{"compound": "Al3NaFr2F12", "space_group": "R-3m", "method": "r2SCAN", "electrons per atom (filled shells, Al 3p)": 0.5, "band centre from the valence band top (filled shells, Al 3p) [eV]": -3.49, "electrons per atom (filled shells, F 2p)": 5.7, "band centre from the valence band top (filled shells, F 2p) [eV]": -1.71}
{"compound": "IrCu2Zn2", "space_group": "C2/c", "method": "r2SCAN", "electrons per atom (filled shells, Ir 5d)": 8.6, "band centre from the Fermi level (filled shells, Ir 5d) [eV]": -2.51, "electrons per atom (filled shells, Cu 3d)": 9.8, "band centre from the Fermi level (filled shells, Cu 3d) [eV]": -2.99, "electrons per atom (filled shells, Zn 3d)": 10, "band centre from the Fermi level (filled shells, Zn 3d) [eV]": -7.43}
{"compound": "Ir2NiYB", "space_group": "P4/mmm", "method": "r2SCAN", "electrons per atom (filled shells, Y 4d)": 2.1, "band centre from the Fermi level (filled shells, Y 4d) [eV]": -3.30, "electrons per atom (filled shells, Ni 3d)": 8.9, "band centre from the Fermi level (filled shells, Ni 3d) [eV]": -1.91, "electrons per atom (filled shells, Ir 5d)": 8.0, "band centre from the Fermi level (filled shells, Ir 5d) [eV]": -3.23}
{"compound": "Sn3Sc9C2", "space_group": "P-3m1", "method": "r2SCAN", "electrons per atom (filled shells, C 2p)": 3.5, "band centre from the Fermi level (filled shells, C 2p) [eV]": -3.03}
{"compound": "Ca2NiZn4Ga3", "space_group": "P-4m2", "method": "r2SCAN", "electrons per atom (filled shells, Ni 3d)": 9.0, "band centre from the Fermi level (filled shells, Ni 3d) [eV]": -1.42, "electrons per atom (filled shells, Zn 3d)": 9.9, "band centre from the Fermi level (filled shells, Zn 3d) [eV]": -7.52, "electrons per atom (filled shells, Ga 4s)": 1.6, "band centre from the Fermi level (filled shells, Ga 4s) [eV]": -6.56}
{"compound": "Ga4InMg3", "space_group": "Pmma", "method": "r2SCAN", "electrons per atom (filled shells, Ga 4p)": 2.5, "band centre from the Fermi level (filled shells, Ga 4p) [eV]": -3.29}
{"compound": "MnTl2F4", "space_group": "I4/mmm", "method": "r2SCAN+U", "electrons per atom (filled shells, F 2p)": 5.7, "band centre from the valence band top (filled shells, F 2p) [eV]": -4.12}
{"compound": "Ac2PbI2", "space_group": "R-3m", "method": "r2SCAN+rVV10", "electrons per atom (filled shells, Pb 6s)": 1.4, "band centre from the valence band top (filled shells, Pb 6s) [eV]": -7.66, "electrons per atom (filled shells, Pb 6p)": 3.2, "band centre from the valence band top (filled shells, Pb 6p) [eV]": -0.74, "electrons per atom (filled shells, Ac 6d)": 1.9, "electrons per atom (filled shells, Ac 5f)": 0.3}
{"compound": "NH5VO6P", "space_group": "Pca2_1", "method": "r2SCAN+rVV10", "electrons per atom (filled shells, N 2p)": 4.2, "band centre from the valence band top (filled shells, N 2p) [eV]": -6.40, "electrons per atom (filled shells, H 1s)": 0.4, "band centre from the valence band top (filled shells, H 1s) [eV]": -6.57, "electrons per atom (filled shells, V 3d)": 2.9, "band centre from the valence band top (filled shells, V 3d) [eV]": -3.06}
{"compound": "NiMn2Sb6", "space_group": "P-31m", "method": "r2SCAN", "electrons per atom (filled shells, Sb 5p)": 3.4, "band centre from the Fermi level (filled shells, Sb 5p) [eV]": -3.03}
{"compound": "lanthanum selenate", "space_group": "C2/c", "method": "r2SCAN", "electrons per atom (filled shells, La 5d)": 1.0, "band centre from the valence band top (filled shells, La 5d) [eV]": -3.11, "electrons per atom (filled shells, La 4f)": 0.2, "band centre from the valence band top (filled shells, La 4f) [eV]": -1.86, "electrons per atom (filled shells, Se 4p)": 1.4, "band centre from the valence band top (filled shells, Se 4p) [eV]": -5.11}
{"compound": "CrCoKF6", "space_group": "P-1", "method": "r2SCAN+U", "electrons per atom (filled shells, K 3p)": 6.0, "band centre from the valence band top (filled shells, K 3p) [eV]": -12.63, "electrons per atom (filled shells, Co 3d)": 7.1, "band centre from the valence band top (filled shells, Co 3d) [eV]": -2.17, "electrons per atom (filled shells, Cr 3d)": 3.8, "band centre from the valence band top (filled shells, Cr 3d) [eV]": -2.75}
{"compound": "RhAuBi4", "space_group": "P4/mmm", "method": "r2SCAN+rVV10", "electrons per atom (filled shells, Rh 4d)": 8.5, "band centre from the Fermi level (filled shells, Rh 4d) [eV]": -2.35, "electrons per atom (filled shells, Au 5d)": 9.6, "band centre from the Fermi level (filled shells, Au 5d) [eV]": -4.95, "electrons per atom (filled shells, Bi 6s)": 1.9, "band centre from the Fermi level (filled shells, Bi 6s) [eV]": -10.92}
{"compound": "SnInBa2O6", "space_group": "Fm-3m", "method": "r2SCAN", "electrons per atom (filled shells, Sn 5s)": 0.6, "band centre from the Fermi level (filled shells, Sn 5s) [eV]": -6.06, "electrons per atom (filled shells, Sn 5p)": 0.9, "band centre from the Fermi level (filled shells, Sn 5p) [eV]": -3.39, "electrons per atom (filled shells, O 2p)": 5.1, "band centre from the Fermi level (filled shells, O 2p) [eV]": -1.46}
{"compound": "Pt4Nb9Ge", "space_group": "I4/mcm", "method": "r2SCAN", "electrons per atom (filled shells, Nb 4d)": 4.2, "band centre from the Fermi level (filled shells, Nb 4d) [eV]": -2.25, "electrons per atom (filled shells, Pt 5d)": 8.7, "band centre from the Fermi level (filled shells, Pt 5d) [eV]": -4.44, "electrons per atom (filled shells, Ge 4s)": 1.2, "band centre from the Fermi level (filled shells, Ge 4s) [eV]": -9.63}
{"compound": "SnGa2Sr5", "space_group": "I4/mcm", "method": "r2SCAN", "electrons per atom (filled shells, Sn 5p)": 4.3, "band centre from the Fermi level (filled shells, Sn 5p) [eV]": -1.32}
{"compound": "MoWTe2Se2", "space_group": "P3m1", "method": "r2SCAN+rVV10", "electrons per atom (filled shells, W 5d)": 5.1, "band centre from the valence band top (filled shells, W 5d) [eV]": -2.90, "electrons per atom (filled shells, Mo 4d)": 5.3, "band centre from the valence band top (filled shells, Mo 4d) [eV]": -2.81, "electrons per atom (filled shells, Te 5s)": 1.8, "band centre from the valence band top (filled shells, Te 5s) [eV]": -11.38}
{"compound": "SnY2Te", "space_group": "I4_1/amd", "method": "r2SCAN+rVV10", "electrons per atom (filled shells, Te 5s)": 1.6, "band centre from the Fermi level (filled shells, Te 5s) [eV]": -12.09, "electrons per atom (filled shells, Te 5p)": 4.5, "band centre from the Fermi level (filled shells, Te 5p) [eV]": -3.78}
{"compound": "CaAu2In5", "space_group": "Immm", "method": "r2SCAN", "electrons per atom (filled shells, Au 5d)": 9.6, "band centre from the Fermi level (filled shells, Au 5d) [eV]": -5.25, "electrons per atom (filled shells, In 5s)": 1.2, "band centre from the Fermi level (filled shells, In 5s) [eV]": -5.68, "electrons per atom (filled shells, In 5p)": 2.2, "band centre from the Fermi level (filled shells, In 5p) [eV]": -3.64}
{"compound": "Y3Rh2IrSn3", "space_group": "P-62m", "method": "r2SCAN", "electrons per atom (filled shells, Y 4d)": 2.0, "band centre from the Fermi level (filled shells, Y 4d) [eV]": -2.38, "electrons per atom (filled shells, Rh 4d)": 8.5, "band centre from the Fermi level (filled shells, Rh 4d) [eV]": -2.24, "electrons per atom (filled shells, Ir 5d)": 8.1, "band centre from the Fermi level (filled shells, Ir 5d) [eV]": -2.68}
{"compound": "RhCoHf2Sb2", "space_group": "Pm", "method": "r2SCAN", "electrons per atom (filled shells, Sb 5s)": 1.5, "band centre from the valence band top (filled shells, Sb 5s) [eV]": -10.24, "electrons per atom (filled shells, Sb 5p)": 3.6, "band centre from the valence band top (filled shells, Sb 5p) [eV]": -3.66}
{"compound": "K2UTiS6", "space_group": "Cm", "method": "r2SCAN", "electrons per atom (filled shells, K 3p)": 6.0, "band centre from the valence band top (filled shells, K 3p) [eV]": -13.29, "electrons per atom (filled shells, U 6d)": 3.0, "electrons per atom (filled shells, U 5f)": 2.8, "band centre from the valence band top (filled shells, U 5f) [eV]": -1.82, "electrons per atom (filled shells, Ti 3d)": 2.6}
{"compound": "La4CuAg", "space_group": "P4/mmm", "method": "r2SCAN", "electrons per atom (filled shells, Ag 4d)": 9.7, "band centre from the Fermi level (filled shells, Ag 4d) [eV]": -5.08}
{"compound": "Dy2BaTe4", "space_group": "Pnma", "method": "r2SCAN+rVV10", "electrons per atom (filled shells, Ba 5p)": 6.0, "band centre from the valence band top (filled shells, Ba 5p) [eV]": -13.33, "electrons per atom (filled shells, Dy 5d)": 1.9, "electrons per atom (filled shells, Te 5s)": 1.7, "band centre from the valence band top (filled shells, Te 5s) [eV]": -10.40, "electrons per atom (filled shells, Te 5p)": 4.8}
{"compound": "SnGa5La12", "space_group": "Immm", "method": "r2SCAN", "electrons per atom (filled shells, Ga 4p)": 2.1, "band centre from the Fermi level (filled shells, Ga 4p) [eV]": -1.26, "electrons per atom (filled shells, Sn 5s)": 1.4, "band centre from the Fermi level (filled shells, Sn 5s) [eV]": -6.97, "electrons per atom (filled shells, Sn 5p)": 3.2, "band centre from the Fermi level (filled shells, Sn 5p) [eV]": -1.68}
{"compound": "Ba5TlI5", "space_group": "C2/m", "method": "r2SCAN+rVV10", "electrons per atom (filled shells, I 5p)": 5.7, "band centre from the Fermi level (filled shells, I 5p) [eV]": -4.91}
{"compound": "MgTi2NiPt2Zn2", "space_group": "P-4m2", "method": "r2SCAN", "electrons per atom (filled shells, Zn 3d)": 10, "band centre from the Fermi level (filled shells, Zn 3d) [eV]": -7.40}
{"compound": "Hg3In2Se6", "space_group": "R3", "method": "r2SCAN+rVV10", "electrons per atom (filled shells, Hg 5d)": 9.9, "band centre from the valence band top (filled shells, Hg 5d) [eV]": -6.50, "electrons per atom (filled shells, In 5s)": 1.0, "band centre from the valence band top (filled shells, In 5s) [eV]": -6.19, "electrons per atom (filled shells, In 5p)": 1.6, "electrons per atom (filled shells, Se 4p)": 4.7}
{"compound": "K4Er(P3O9)2Cl·3H2O", "space_group": "P6_3/m", "method": "r2SCAN", "electrons per atom (filled shells, K 3p)": 6.0, "band centre from the valence band top (filled shells, K 3p) [eV]": -10.98, "electrons per atom (filled shells, Er 5d)": 1.1, "band centre from the valence band top (filled shells, Er 5d) [eV]": -3.93, "electrons per atom (filled shells, H 1s)": 0.4, "band centre from the valence band top (filled shells, H 1s) [eV]": -6.76}
{"compound": "PtNi2Ge", "space_group": "Cmcm", "method": "r2SCAN", "electrons per atom (filled shells, Ge 4p)": 3.1, "band centre from the Fermi level (filled shells, Ge 4p) [eV]": -4.92}
{"compound": "Fe3Co", "space_group": "Cmmm", "method": "r2SCAN", "electrons per atom (filled shells, Fe 3d)": 6.8, "band centre from the Fermi level (filled shells, Fe 3d) [eV]": -2.47, "electrons per atom (filled shells, Co 3d)": 7.7, "band centre from the Fermi level (filled shells, Co 3d) [eV]": -2.99}
{"compound": "Fr4Sb2S5", "space_group": "Cm", "method": "r2SCAN+rVV10", "electrons per atom (filled shells, Sb 5s)": 1.7, "band centre from the valence band top (filled shells, Sb 5s) [eV]": -8.42, "electrons per atom (filled shells, Sb 5p)": 2.7, "electrons per atom (filled shells, S 3p)": 4.9, "band centre from the valence band top (filled shells, S 3p) [eV]": -1.38}